Calculated properties

thermal Rh ALD on Rh(111) (Rh(Me-amd)(CO)₂ + H₂O), doses: 10 Pa for 2 s then 100 Pa for 10 s, with 5 s purges, Me-amd: N,N'-dimethylacetamidinate by a mean-field microkinetic model on rev-vdW-DF2 (worse than guessing on published processes) (remark: this model missed its lab check; the model has no sink for the precursor's carbon, so any that stays limits growth; no growth of Rh, with solid C favoured; that may be false, as this functional puts deposition too far uphill) → net Rh growth per cycle (100 °C) 0.00 atoms/nm², net Rh growth per cycle (200 °C) 0.018 atoms/nm²